DFT results

| Formula | Symmetry | System | Method | O K-edge E0 (first inflection, FCH) [eV] | Position of the first O K-edge XANES peak (full core hole) [eV] | X-ray absorption cross section at the first maximum of the oxygen K edge in the full-core-hole approximation [Mb] | O K-edge XAS energy at maximum intensity, E_max (FCH) [eV] |
|---|---|---|---|---|---|---|---|
| triclinic (OF2)(PF5) | No. 1 | element: O, hole: whole | r2SCAN, with a whole hole | 533.9 | 534.3 | 11.927 | 534.3 |
| orthorhombic Li2CuPO4 | No. 31 | element: O, hole: whole | r2SCAN, with a whole hole | 534.7 | 537.0 | 1.772 | 537.0 |